tetragonal Ga1 Li1 S4 Zn2 (I-42m)
functional: MACE-MPA-0+D3(BJ) (machine-learned potential)
Hill shear modulus: 27.35 GPa
VRH-averaged elastic modulus E: 72.15 GPa
elastic constant C11: 86.24 GPa
elastic constant C12: 53.84 GPa
elastic constant C13: 58.04 GPa
elastic constant C33: 85.74 GPa

tetragonal Ge1 In1 Li1 S4 (I-4)
functional: DFT (PBEsol)
Hill shear modulus: 12.77 GPa
VRH-averaged elastic modulus E: 33.13 GPa
elastic constant C11: 40.59 GPa
elastic constant C12: 13.28 GPa
elastic constant C13: 25.46 GPa

Ce2N2Cl5 (Cmmm)
functional: SevenNet-0 (machine-learned potential)
Hill shear modulus: 8.74 GPa
VRH-averaged elastic modulus E: 23.11 GPa
Poisson's ratio (Voigt–Reuss–Hill average): 0.322
longitudinal acoustic velocity (polycrystalline average): 3.331 km s⁻¹
shear sound speed (polycrystalline): 1.707 km s⁻¹
Debye characteristic temperature from elastic data: 183.5 K

tetragonal Al5 Ir2 Ti1 (I4/mmm)
functional: MACE-MPA-0 (machine-learned potential)
Hill shear modulus: 84.83 GPa
VRH-averaged elastic modulus E: 212.1 GPa
elastic constant C11: 258.2 GPa
elastic constant C12: 89.36 GPa
elastic constant C13: 90.08 GPa
elastic constant C33: 221.1 GPa

Rb2MgHgF6 (Fm-3m)
functional: DFT (PBEsol)
Hill shear modulus: 23.18 GPa
VRH-averaged elastic modulus E: 62.03 GPa
elastic constant C11: 102.4 GPa
elastic constant C12: 44.51 GPa
elastic constant C44: 19.97 GPa

cubic Mg6 O8 Sn1 (Fm-3m)
functional: r2SCAN meta-GGA
Hill shear modulus: 102.5 GPa
VRH-averaged elastic modulus E: 247.8 GPa
elastic constant C11: 243.9 GPa
elastic constant C12: 90.82 GPa
elastic constant C44: 124.6 GPa

hexagonal In1 Mg3 N3 (P6_3/mmc)
functional: DFT (PBEsol)
Hill shear modulus: 21.70 GPa
VRH-averaged elastic modulus E: 60.42 GPa
elastic constant C11: 136.7 GPa
elastic constant C12: 77.40 GPa
elastic constant C13: 47.78 GPa

cubic Ni1 Sc1 (Pm-3m)
functional: PET-OMAD-S (machine-learned potential)
Hill shear modulus: 46.70 GPa
VRH-averaged elastic modulus E: 122.8 GPa
elastic constant C11: 160.4 GPa
elastic constant C12: 85.93 GPa
elastic constant C44: 54.32 GPa
Poisson's ratio (Voigt–Reuss–Hill average): 0.315

WPtNi2Al4 (R3m)
functional: SevenNet-0 (machine-learned potential)
Hill shear modulus: 17.28 GPa
VRH-averaged elastic modulus E: 49.96 GPa
elastic constant C11: 192.0 GPa
elastic constant C12: 139.5 GPa
elastic constant C13: 122.2 GPa
elastic constant C33: 228.6 GPa

rhombohedral Be1 Mg3 S2 Se2 (R3m)
functional: PET-OMAD-S (machine-learned potential)
Hill shear modulus: 16.94 GPa
VRH-averaged elastic modulus E: 46.14 GPa
elastic constant C11: 78.39 GPa
elastic constant C12: 42.60 GPa
elastic constant C13: 37.38 GPa
elastic constant C33: 113.5 GPa

trigonal N1 O2 Zr6 (P-31m), on the lattice of Zr6C2N
functional: SevenNet-0 (machine-learned potential)
Hill shear modulus: 52.25 GPa
VRH-averaged elastic modulus E: 139.2 GPa
elastic constant C11: 208.0 GPa
elastic constant C12: 96.05 GPa
elastic constant C13: 100.4 GPa
elastic constant C33: 236.5 GPa

cubic Al7 Pd3 (Im-3m)
functional: SevenNet-l3i5 (machine-learned potential)
Hill shear modulus: 24.26 GPa
VRH-averaged elastic modulus E: 68.22 GPa
elastic constant C11: 171.7 GPa
elastic constant C12: 95.29 GPa
elastic constant C44: 17.76 GPa
Poisson's ratio (Voigt–Reuss–Hill average): 0.406

rhombohedral Pd4 Pt3 (R3), on the lattice of Pt3Ni4
functional: PET-OMat-S (machine-learned potential)
Hill shear modulus: 99.01 GPa
VRH-averaged elastic modulus E: 276.6 GPa
elastic constant C11: 636.1 GPa
elastic constant C12: 378.2 GPa
elastic constant C13: 334.6 GPa
elastic constant C33: 656.6 GPa